First-principles data

- amorphous ternary oxide containing indium and gallium in a mole ratio of 1 to 5, Ga atom (bonded to 4 O; to 5 O without the defect; 3.80 Å from the defect) at an O vacancy holding one H (charge +1; as H on metal; the missing O was bonded to 1 In and 2 Ga; nearest metals Ga at 1.7 Å, In at 2.2 Å, Ga at 2.8 Å, Ga at 3.0 Å and Ga at 3.3 Å): r²SCAN (remark: not checked against measurements; a learned potential made the glass; includes a lasting rearrangement of the glass; without the cell's charged background, about 0.2 eV higher per unit of positive charge; with the core hole its sign may differ) initial-state Ga 1s binding energy relative to the average for gallium in the defect-free film 0.34 eV, initial-state contribution to the Ga 1s binding energy shift, referenced to the same atom with no defect present 0.13 eV